Computed values

crystal & symmetry & case & theory & result \\
\hline
RbSr2O6I & R-3 & S substituting for I, 1 in 4 & r²SCAN & net spin magnetisation per cell 1 Bohr magnetons; max. atomic spin moment m$_{s}$ 0.154 Bohr magnetons \\
BaRh$_{2}$F$_{12}$ & P$\bar{1}$, #2 & 2D sheet, 2 layers & rVV10 & max. atomic spin moment m$_{s}$ 1.003 Bohr magnetons \\
CaO & - & $\mathrm{As_{O}}$, 1 in 16 & PBEsol & substitution energy E$_{sub}$ 8.02 eV \\
Ca$_{8}$Mg$_{2}$In (010) & Imm2, #44 & 8.8 Å film & PBEsol & work function φ 2.90 eV \\